- Ga5InP2As4 in Pm, no. 6: GFN1-xTB (tight binding) bulk elastic modulus 63 GPa
- AlIrTa in P-62m, no. 189: PET-MAD-S 1.6 (machine-learned potential) bulk elastic modulus 196 GPa
- Zn3Hg3SeS3Te2 in Cm, no. 8: PET-OMat-S (machine-learned potential) bulk elastic modulus 47 GPa
- AgCu2Ni4 in Amm2, no. 38: EAM (force field) bulk elastic modulus 117 GPa
- Ga2Te5 in Cmc21: SevenNet-l3i5+D3(BJ) (machine-learned potential) bulk elastic modulus 24 GPa
- Ti4Rh4As3P in P-43m: r2SCAN bulk elastic modulus 174 GPa
- Hf2TaSe6 in R-3: rVV10 bulk elastic modulus 39 GPa
- Al3AgY3Ge2 in P-62m, no. 189: PET-OMat-S (machine-learned potential) bulk elastic modulus 79 GPa